Simulation summary

Q: What does r²SCAN give for Fe₁₁Co₃Au₂ [Pm3̄m]?
A: The net spin moment is 2.32 μB/atom.

Q: What does r2SCANh give for K₂CuTaSe₄ [Fddd]?
A: The net spin moment is 0.00 μB/atom.